Computed values

HISS predicts that tetragonal Co4Ta5W (space group P4/mmm, no. 123) (on the lattice of Ta5WMo4) has a density of states within about 0.2 eV of the Fermi level of 0.299 states/eV per atom, a spin polarisation near the Fermi level of 57.28 % and a largest spin moment on one atom of 1.959 μB.

r2SCAN+rVV10+SOC predicts that tetragonal AuBa5Zn4 (space group P4/mmm, no. 123) has a density of states within about 0.2 eV of the Fermi level of 0.847 states/eV per atom.

rev-vdW-DF2 predicts that monoclinic NbS6TiV (space group Cm, no. 8) (-2.25% uniaxial strain along [010], other dimensions held) has a density of states within about 0.2 eV of the Fermi level of 0.577 states/eV per atom, a spin polarisation near the Fermi level of 7.34 %, a largest spin moment on one atom of 0.859 μB, an energy relative to the unstrained cell of 5.366 meV/atom and a uniaxial stress, positive in tension of -3.972 GPa.

r²SCAN gives CaIrPd (space group Imma) (on the lattice of CaIrNi) a density of states within about 0.2 eV of the Fermi level of 0.525 states/eV per atom.

SCAN predicts that hexagonal NTi (space group P63/mmc, no. 194) (at 1.5 GPa) has a density of states within about 0.2 eV of the Fermi level of 0.412 states/eV per atom.

r2SCAN+rVV10 predicts that Ti5Ir4Al (space group P4/mmm) has a density of states within about 0.2 eV of the Fermi level of 1.028 states/eV per atom.

HSE06 predicts that rhombohedral InSSc2 (space group R-3m, no. 166) has a density of states within about 0.2 eV of the Fermi level of 0.398 states/eV per atom and a mean Fermi velocity of 4.560 10⁵ m/s.

HSEsol predicts that cubic AlPt3 (-1% biaxial strain in the (111) plane) has a density of states within about 0.2 eV of the Fermi level of 0.500 states/eV per atom and a mean Fermi velocity of 5.270 10⁵ m/s.

GGA-PBEsol gives cubic BaFeO3 (+1.2% uniaxial strain along [111]) a density of states within about 0.2 eV of the Fermi level of 0.232 states/eV per atom, a spin polarisation near the Fermi level of -20.37 %, a largest spin moment on one atom of 2.844 μB, an energy relative to the unstrained cell of 1.402 meV/atom and a uniaxial stress, positive in tension of 3.382 GPa.

HSE06 gives tetragonal CuGa2NiZn4 (space group P4/mmm, no. 123) a density of states within about 0.2 eV of the Fermi level of 0.232 states/eV per atom.

OFR2 gives hexagonal InNi3 (spins alternating (0001) planes) a density of states within about 0.2 eV of the Fermi level of 1.389 states/eV per atom, a largest spin moment on one atom of 0.000 μB and an energy relative to the ferromagnetic start of 6.29 meV per Ni atom.

OFR2 gives trigonal S2Se4Ta2W (space group P3m1, no. 156) a density of states within about 0.2 eV of the Fermi level of 0.537 states/eV per atom.

vdW-DF-C09 gives Mn2Rh3Sb (space group P-3m1) a density of states within about 0.2 eV of the Fermi level of 0.605 states/eV per atom, a spin polarisation near the Fermi level of -1.86 % and a largest spin moment on one atom of 3.732 μB.

AM05 predicts that orthorhombic CuMg3O4 (space group Cmmm, no. 65) has a density of states within about 0.2 eV of the Fermi level of 0.227 states/eV per atom, a spin polarisation near the Fermi level of -96.10 % and a largest spin moment on one atom of 0.582 μB.

SOGGA predicts that cubic InMn2Pt (space group F-43m, no. 216) (on the lattice of Mn2CoIn) has a density of states within about 0.2 eV of the Fermi level of 0.643 states/eV per atom, a mean Fermi velocity of 2.782 10⁵ m/s, a spin polarisation near the Fermi level of -22.83 % and a largest spin moment on one atom of 3.194 μB.

HSE06 gives tetragonal Al5Cu2Ni2Rh (space group P4mm, no. 99) (+1% biaxial strain in the (001) plane) a density of states within about 0.2 eV of the Fermi level of 0.268 states/eV per atom.

r2SCAN+SOC predicts that Zr3TiAs4 (space group P3m1) (at 7.5 GPa) has a density of states within about 0.2 eV of the Fermi level of 0.321 states/eV per atom.

GGA-PBEsol predicts that ZrV2SiC4 (space group P3m1) has a density of states within about 0.2 eV of the Fermi level of 0.583 states/eV per atom.

HSE03 predicts that tetragonal LaPtRhSi2 (space group P4/nmm, no. 129) has a density of states within about 0.2 eV of the Fermi level of 0.304 states/eV per atom.

LAK gives W2Si (space group P-31m) a density of states within about 0.2 eV of the Fermi level of 0.387 states/eV per atom.

SCAN predicts that tetragonal NbO4Ti (space group I-4m2, no. 119) (on the lattice of TiVO4) has a density of states within about 0.2 eV of the Fermi level of 0.642 states/eV per atom.

r2SCAN-L predicts that tetragonal Ru3V2Y (space group P4/mmm, no. 123) (at 6 GPa) (remark: doubtful: the average over energy may be far from the value at the Fermi level itself, and can even change the other way) has a density of states within about 0.2 eV of the Fermi level of 0.857 states/eV per atom.

GGA-PBEsol gives monoclinic Hf4N3 (space group C2/m, no. 12) a density of states within about 0.2 eV of the Fermi level of 0.337 states/eV per atom, a shear modulus (Hill average) of 126.5 GPa, a Young's modulus (Hill average) of 321.4 GPa, a Poisson's ratio (Hill average) of 0.270, a longitudinal speed of sound in a polycrystal of 5.393 km/s and a transverse speed of sound in a polycrystal of 3.027 km/s.

HSE06 gives trigonal Mo4Ti5 (space group P-3m1, no. 164) a density of states within about 0.2 eV of the Fermi level of 0.780 states/eV per atom.